Simulation summary

compound; space group; case; method; result
TlCaSbCl6; #149; in the CsCaSbCl6 lattice; DFT-PBEsol; hole effective mass (harmonic mean over directions) 1.931 m_0
ordered CdGe0.5Si0.5N2; #121; -1.5% equibiaxial strain in (001); DFT (r2SCAN); strain perpendicular to the (001) plane 1.269 %